## NH$_{3}$* + F* → NH$_{2}$* + HF* on Mo(110) (7.1 F/nm² precoverage), in-plane cell area 1.12 nm²
rev-vdW-DF2 results
remark: this method missed its lab check on clean surfaces' barriers; the layer rearranges into a higher form than its reference, and a lower one may exist
activation barrier with respect to the separately adsorbed reactants: 0.95 eV
coverage-induced shift of the transition-state energy from its clean-surface value, both relative to the gas phase: 0.31 eV

## the reaction Ru(acac)2(CO)2* + O* → Ru(CH3C(O)CHC(CH2)O)(acac)(CO)2* + OH* on Ru(0001), acac: acetylacetonate
r²SCAN+rVV10//rev-vdW-DF2 results
remark: the same calculation in rev-vdW-DF2 missed its lab check
activation barrier with respect to the separately adsorbed reactants: 1.36 eV